First-principles data

When RuCoPtNi(110) [P4mm, #99] (5.6 Å thick film) is calculated with DFT (r2SCAN), the density of states N(E) averaged over approximately E_F ± 0.2 eV is 1.139 states/eV per atom, the spin polarization near the Fermi level is -33.22 % and the largest local magnetic moment (spin contribution) is 2.099 Bohr magnetons.
When SrCo2As2(101) [I4/mmm, #139] (3.8 Å thick film) is calculated with DFT (r2SCAN), the total magnetic moment per atom is 0.65 μ_B/atom.
When MoSi2-type Ti2Pd [I4/mmm, #139] is calculated with AM05, the density of states N(E) averaged over approximately E_F ± 0.2 eV is 0.621 states/eV per atom and the Fermi-surface average of v_F is 4.202 10⁵ m/s.
When Mg substituting for Al (site 2 of 2) in In3GaAl2N6 [Cm, #8] (1 out of 6) is calculated with DFT (PBEsol), the calculated maximum bandgap in the neighbourhood of the Fermi energy is 0.941 eV and the calculated E_gap (HOMO-LUMO) is 0.000 eV.
We ran DFT (PBEsol) on Au substituting for Cu (site 1 of 3) in AgCu5Sn2 [Amm2, #38] (x_Au = 10%) and found that its lattice constant a is 4.316 Å, its b-axis length is 5.752 Å, its length of lattice vector c is 9.743 Å, its mean distance between the dopant and its 12 nearest neighbours is 2.802 Å and its per-atom volume change ΔV/V_0 is 3.335 %.
We ran HSE06@PBE on LiAlS2(11-20) [P3m1, #156] (5.6 Å thick film) and found that its conduction band minimum below the vacuum level is 3.09 eV.
We ran DFT-LDA on ilmenite-type MgSnO3(0001) (13.9 Å thick film) and found that its conduction band minimum below the vacuum level is 3.23 eV.
When a neutral Zr vacancy in ZrN [P63/mmc] (36-atom cell, N-rich) is calculated with DFT (PBE) (remark: doubtful: it includes the strain energy of another functional's geometry), the energy of formation is 0.57 eV.
When the neutral Li interstitial in ordered Zr0.25Ti0.75O2 [P1, #1] (24-atom supercell) is calculated with DFT (PBE), the total magnetic moment per cell is 1.001 Bohr magnetons and the largest local magnetic moment (spin contribution) is 0.273 Bohr magnetons.
We ran hybrid DFT (HSE06) on 2H-AlP(11-20) (7.8 Å thick film) and found that its conduction band minimum below the vacuum level is 3.68 eV.
We ran PBEsol+D3(BJ) on In3AlGa2Se6 [Cm, #8] (remark: doubtful: it relaxed to a cell whose proportions differ from the given one's by over 8%) and found that its effective mass of electrons is 0.23 m_0.
We ran DFT (PBE) on the (001) surface of Ta [Im-3m] (16.6 Å film) and found that its mean nearest-neighbor separation is 2.830 Å, its height difference between the highest and lowest nuclei in the film is 14.64 Å and its shortest interatomic distance is 2.765 Å.